First-principles data

Crystal; Symmetry; System; Method; Result; measured
tetragonal GaIr4La2Pb3; P-4m2; -; r²SCAN+SOC; ΔEf -0.34 eV atom⁻¹; -
Ti2Rh; I4/mmm; +3% uniaxial strain along [001], other dimensions held; HSE06; theoretical band gap Eg 0.00 eV; unstrained Ti2Rh (phase not stated): band gap = 0 eV (a metal, no gap)
orthorhombic CoCu3Pt2; Pmmm; -; r2SCAN; net magnetic moment μ 0.43 μB per atom; -
orthorhombic InO2Y; Pmmm; -; SevenNet-0 (machine-learned potential); mean atomic volume 14.7 Å³/atom; -